Ta2Nb2Mn [Fmmm] was studied in HISS, where its electronic DOS in a window of about ±0.4 eV centered on the Fermi energy equals 0.682 states/eV per atom. LaSbO₄ [C2/c] was studied in DFT-PBEsol, where its static dielectric constant ε_0 equals 15.0.